First-principles data

Mn2Fe2PdNi3 (space group Pmmm) (+0.75% uniaxial strain along [010]) was studied in MACE-MPA-0 (machine-learned potential), where its energy difference ΔE with respect to the unstrained lattice equals 0.243 meV/atom and its uniaxial normal stress (compression negative) equals 0.846 GPa.
ordered NbAs0.5P1.5 (space group Cm) (-2.25% uniaxial strain along [001]) was studied in PBEsol, where its energy difference ΔE with respect to the unstrained lattice equals 6.552 meV/atom and its uniaxial normal stress (compression negative) equals -5.637 GPa.
CaCu5-type YCu5 (-1.5% biaxial strain in the (0001) plane, other dimensions held) was studied in PBEsol, where its energy difference ΔE with respect to the unstrained lattice equals 6.167 meV/atom and its average in-plane stress (tensile positive) equals -4.436 GPa.
Within PBEsol, Ba3Si6N2O12 (space group P-3) (+2% uniaxial strain along [1-100], other dimensions held) is found to have an energy difference ΔE with respect to the unstrained lattice of 2.410 meV/atom and a uniaxial normal stress (compression negative) of 3.106 GPa.
Within SevenNet-0 (machine-learned potential), Pt5TlSi (space group P4/mmm) (+2.25% biaxial strain in the (001) plane) is found to have an energy difference ΔE with respect to the unstrained lattice of 8.198 meV/atom and an average in-plane stress (tensile positive) of 3.374 GPa.
Within PBE, a free-standing 2D crystal of Sb2Se2Te (+1.5% biaxial strain in its plane) is found to have an energy difference ΔE with respect to the unstrained lattice of 3.322 meV/atom and a mean normal membrane stress (tension positive) of 1.195 N/m.
Zr3O (space group P6_322) (+0.5% biaxial strain in the (10-10) plane) was studied in PBEsol, where its energy difference ΔE with respect to the unstrained lattice equals 0.524 meV/atom and its average in-plane stress (tensile positive) equals 1.071 GPa.
Co7Cu3 (space group Amm2) (+2% uniaxial strain along [010], other dimensions held) was studied in MEAM (force field), where its energy difference ΔE with respect to the unstrained lattice equals 4.111 meV/atom and its uniaxial normal stress (compression negative) equals 5.602 GPa.
Within SevenNet-l3i5 (machine-learned potential), ordered Sn0.25Si0.75 (space group Fmm2) (-0.75% biaxial strain in the (010) plane) is found to have an energy difference ΔE with respect to the unstrained lattice of 0.978 meV/atom and an average in-plane stress (tensile positive) of -0.844 GPa.
ordered Si0.5Sn0.5 (space group Imm2) (+2% uniaxial strain along [100], other dimensions held) was studied in PBEsol, where its energy difference ΔE with respect to the unstrained lattice equals 3.674 meV/atom and its uniaxial normal stress (compression negative) equals 2.179 GPa.
In6GaPAs6 (space group Imm2) (+1.2% shear strain between [010] and [001]) was studied in SevenNet-0+D3(BJ) (machine-learned potential), where its energy difference ΔE with respect to the unstrained lattice equals 0.275 meV/atom and its shearing stress (τ) equals 0.270 GPa.
Within PET-OMat-S (machine-learned potential), a sheet of AlN (-0.8% biaxial strain in its plane) is found to have an energy difference ΔE with respect to the unstrained lattice of 3.533 meV/atom and a mean normal membrane stress (tension positive) of -1.700 N/m.
Within PET-OMAD-S (machine-learned potential), a free-standing 2D crystal of ordered Bi2S1.5Te1.5 (+1% uniaxial strain in its plane, at right angles to a shortest lattice vector) is found to have an energy difference ΔE with respect to the unstrained lattice of 0.419 meV/atom and a σ2D (uniaxial, tensile positive) of 0.447 N/m.
A free-standing 2D crystal of GeS2 (+1.6% biaxial strain in its plane) was studied in SevenNet-l3i5 (machine-learned potential), where its energy difference ΔE with respect to the unstrained lattice equals 3.624 meV/atom and its mean normal membrane stress (tension positive) equals 0.861 N/m.
YGaAl4N6 (space group Cm) (+0.5% biaxial strain in the (001) plane) was studied in PET-OMat-S (machine-learned potential), where its energy difference ΔE with respect to the unstrained lattice equals 0.557 meV/atom and its average in-plane stress (tensile positive) equals 1.545 GPa.
NiAs-type MoN (+2.25% biaxial strain in the (0001) plane) was studied in PET-OMat-S (machine-learned potential), where its energy difference ΔE with respect to the unstrained lattice equals 17.67 meV/atom and its average in-plane stress (tensile positive) equals 11.94 GPa.
Within WC, PbCd2SSe2 (space group P-3m1) (+3.6% biaxial strain in the (0001) plane) is found to have an energy difference ΔE with respect to the unstrained lattice of 17.43 meV/atom and an average in-plane stress (tensile positive) of 3.191 GPa.
La4YLuO9 (space group Cm) (+0.5% biaxial strain in the (100) plane) was studied in PBEsol, where its energy difference ΔE with respect to the unstrained lattice equals 0.201 meV/atom and its average in-plane stress (tensile positive) equals 0.563 GPa.
Co3NiSi4 (space group R3) (+2% biaxial strain in the (11-20) plane, other dimensions held) was studied in PBEsol (remark: doubtful), where its energy difference ΔE with respect to the unstrained lattice equals 13.44 meV/atom.
Hg2ZnTe3 (space group C2) (-0.5% uniaxial strain along [001]) was studied in PBEsol, where its energy difference ΔE with respect to the unstrained lattice equals 0.091 meV/atom and its uniaxial normal stress (compression negative) equals -0.200 GPa.
Within CHGNet 0.3.0 (machine-learned potential), chalcopyrite ZnGeAs2 (space group I-42d) (-3% uniaxial strain along [001], other dimensions held) is found to have an energy difference ΔE with respect to the unstrained lattice of 3.576 meV/atom and a uniaxial normal stress (compression negative) of -1.829 GPa.
ordered Ba0.5Sr0.5TiO3 (space group Pmm2) (+2.25% uniaxial strain along [100], other dimensions held) was studied in rigid-ion Morse (force field) (remark: doubtful), where its energy difference ΔE with respect to the unstrained lattice equals 4.353 meV/atom and its uniaxial normal stress (compression negative) equals 4.795 GPa.
Within RPBE, a free-standing 2D crystal of HfSeTe (+2.4% biaxial strain in its plane) is found to have an energy difference ΔE with respect to the unstrained lattice of 10.99 meV/atom and a mean normal membrane stress (tension positive) of 1.622 N/m.
Within PET-MAD-S 1.6 (machine-learned potential), ordered Hf0.5Zr0.5NbO4 (space group Amm2) (+1% biaxial strain in the (001) plane) is found to have an energy difference ΔE with respect to the unstrained lattice of 3.832 meV/atom and an average in-plane stress (tensile positive) of 5.637 GPa.
Ru2HgSi (space group P4/mmm) (+2.4% uniaxial strain along [110], other dimensions held) was studied in PBEsol (remark: doubtful), where its energy difference ΔE with respect to the unstrained lattice equals 7.391 meV/atom.
ordered In0.25Ga0.25Al0.5N (space group Cm) (+4.5% uniaxial strain along [001], other dimensions held) was studied in PBE+D4, where its energy difference ΔE with respect to the unstrained lattice equals 22.36 meV/atom and its uniaxial normal stress (compression negative) equals 12.88 GPa.
Within PBEsol, Li8SnO6 (space group R-3) (+1% biaxial strain in the (10-10) plane) is found to have an energy difference ΔE with respect to the unstrained lattice of 0.811 meV/atom and an average in-plane stress (tensile positive) of 1.965 GPa.
matlockite PbFCl (-3% uniaxial strain along [001]) was studied in PET-OMAD-S (machine-learned potential), where its energy difference ΔE with respect to the unstrained lattice equals 2.264 meV/atom and its uniaxial normal stress (compression negative) equals -1.232 GPa.
ordered RbCl0.6Br0.4 (space group Immm) (-0.5% biaxial strain in the (001) plane) was studied in optB88-vdW, where its energy difference ΔE with respect to the unstrained lattice equals 0.162 meV/atom and its average in-plane stress (tensile positive) equals -0.147 GPa.
Within PBEsol, a sheet of HfTiS2Se2 (+0.5% biaxial strain in its plane) is found to have an energy difference ΔE with respect to the unstrained lattice of 0.346 meV/atom and a mean normal membrane stress (tension positive) of 0.428 N/m.
ordered LiTa0.5Nb0.5O3 (space group R3) (-2.25% biaxial strain in the (11-20) plane) was studied in PBEsol, where its energy difference ΔE with respect to the unstrained lattice equals 10.12 meV/atom and its average in-plane stress (tensile positive) equals -6.707 GPa.
ordered InP0.25As0.25Sb0.5 (space group R3m) (+2% biaxial strain in the (0001) plane, other dimensions held) was studied in SevenNet-0 (machine-learned potential), where its energy difference ΔE with respect to the unstrained lattice equals 6.570 meV/atom and its average in-plane stress (tensile positive) equals 1.578 GPa.